First-principles data

ordered Mg0.5Cd0.5SnAs2 in I-4, #82; DFT (r2SCAN); volume: 28.0 Å³/atom
wolframite-type ScNbO4 in P2/c, #13; Boltzmann equation in r2SCAN; share of the lattice thermal conductivity that is tunnelling between modes at 300 K by the Boltzmann equation in r2SCAN: 6.05 %; ratio of the best direction's lattice thermal conductivity to the worst's at 300 K by the Boltzmann equation in r2SCAN: 1.83; lattice thermal conductivity in its worst direction at 300 K by the Boltzmann equation in r2SCAN: 5.70 W/(m K); mean width of the phonons, as a share of their frequency, at 300 K by the Boltzmann equation in r2SCAN: 1.86 %; mean lattice thermal conductivity in r2SCAN at 300 K: 8.32 W/(m K)
CsAsOF4(110) slab in P2_1/c, #14; r2SCAN+rVV10; surface energy: 0.26 J/m2
InP3O9 in Cc; DFT (r2SCAN); energy of formation: -2.27 eV/atom
CsAgThS3 in Cmcm, #63, temperature: 300; Boltzmann equation in the hybrid HSE06; mean lattice thermal conductivity at 300 K by the Boltzmann equation in HSE06: 1.52 W/(m K); lattice thermal conductivity in its worst direction at 300 K by the Boltzmann equation in HSE06: 0.45 W/(m K); ratio of the best direction's lattice thermal conductivity to the worst's at 300 K by the Boltzmann equation in HSE06: 5.80; mean width of the phonons, as a share of their frequency, at 300 K by the Boltzmann equation in HSE06: 2.74 %; share of the lattice thermal conductivity that is tunnelling between modes at 300 K by the Boltzmann equation in HSE06: 6.30 %
Si3As4 in P-43m; hybrid DFT (HSE06); calculated band gap: 0.89 eV
Nb6GeC3 in P2_1/m, #11; DFT (r2SCAN); width of the hyperbolic range of photon energy: 0.00 eV; chroma C*: 4; lightness L*: 78; redness a*: 1; yellowness b*: 3; least plasma energy over polarisations: 1.96 eV
SrRh6As4(10-11) slab in P-6m2, #187; DFT (r2SCAN); surface energy: 1.24 J/m2
Ba2LaSbO6 in R-3, #148; DFT (r2SCAN); lattice thermal conductivity along a at 300 K by the Boltzmann equation in r2SCAN: 1.13 W/(m K); lattice thermal conductivity along b at 300 K by the Boltzmann equation in r2SCAN: 1.13 W/(m K); lattice thermal conductivity along c at 300 K by the Boltzmann equation in r2SCAN: 1.19 W/(m K); free path beyond which half of the heat is carried at 300 K by the Boltzmann equation in r2SCAN: 1.6 nm; mean lattice thermal conductivity with one isotope of each element at 300 K by the Boltzmann equation in r2SCAN: 1.15 W/(m K); share of the heat-carrying phonons' scattering that is by four-phonon collisions at 300 K by the Boltzmann equation in r2SCAN: 29.5 %
ordered Hg0.5Cd0.5BeS2(110) slab in I-42m, #121; r2SCAN+rVV10; surface energy: 0.58 J/m2
Sn2S3 in P-3m1, #164; Eliashberg theory (on r2SCAN's linear response, with PBEsol's spin-orbit correction); coherence length without defects in r2SCAN, with any correction for spin-orbit coupling: 542 nm; product of λ and the phonons' mean square energy in r2SCAN, with any correction for spin-orbit coupling: 113 meV²; logarithmic mean energy of the phonons that couple in r2SCAN, with any correction for spin-orbit coupling: 7.7 meV
ordered CuAlTe0.5Se1.5 in C2, #5; AMSET without the carriers' screening of phonons (r2SCAN's bands fitted to HSE06's, with spin-orbit coupling); share of polar phonons in the pure crystal's scattering of electrons at 600 K: 96 %; ratio of the best axis's peak power factor with electrons at 600 K by AMSET to the worst axis's at that doping: 1.1; peak power factor with electrons at 600 K by AMSET along the best axis: 7.2 μW/(cm K²); conductivity with 10¹⁹ electrons per cm³ at 600 K by AMSET: 202 S/cm; mobility with 10¹⁹ electrons per cm³ at 600 K by AMSET: 126 cm²/(V s)
Sr2CeO4 in Pbam, #55; the Bethe-Salpeter equation (on r2SCAN's bands); binding energy of the lowest singlet exciton by the Bethe-Salpeter equation: 1.775 eV; height of the lowest singlet exciton above the lowest triplet: 375.0 meV; best-polarised oscillator strength of the first bright exciton: 0.3 per nm³; total oscillator strength of the first bright exciton: 0.11 per nm³; separation of the lowest singlet from the first that isn't dark: 773 meV; height of the first bright exciton above the lowest singlet: 1015 meV
CoSn2(301) slab in I4/mcm, #140; DFT (r2SCAN); surface energy: 0.81 J/m2
Mg2ScCr3Se8 in R-3m, #166; DFT (r2SCAN); free path beyond which half of the heat is carried at 300 K by the Boltzmann equation in r2SCAN: 142.5 nm; share of the heat-carrying phonons' scattering that is by four-phonon collisions at 300 K by the Boltzmann equation in r2SCAN: 5.9 %
BeZnSn2As4(101) slab in I-4, #82; DFT (r2SCAN) (remark: may be polar); surface energy: 0.84 J/m2
Y3VO6 in Cmc21, temperature: 300; DFT (r2SCAN); share of the heat-carrying phonons' scattering that is by four-phonon collisions at 300 K by the Boltzmann equation in r2SCAN: 6.6 %; free path beyond which half of the heat is carried at 300 K by the Boltzmann equation in r2SCAN: 44.4 nm
Na2CN2 in C2/m, #12; hybrid DFT (HSE06); calculated band gap: 4.52 eV
half-Heusler MnPtSb(100) slab; DFT (r2SCAN); work function: 4.60 eV
Ba3Rh(CN)3 in P6_3/m, #176; DFT (r2SCAN); shear modulus: 22 GPa; Young's modulus: 57 GPa
Mn4RuAl5 in P4/m; DFT (r2SCAN); density: 5.49 g/cm³; energy above competing phases: 48 meV/atom; cohesive energy: 4.10 eV/atom; states at Fermi level: 0.42 per eV per atom
In4Te2Se3 in C2/m, #12; r2SCAN+rVV10; net moment: 0.00 μB/atom
Sr2LaFe2O7 in I4/mmm, #139; r2SCAN+U; density: 5.85 g/cm³; energy above competing phases: 7 meV/atom; states at Fermi level: 0.08 per eV per atom
BiScTe3 in R3m, #160; DFT (r2SCAN); net moment: 0.00 μB/atom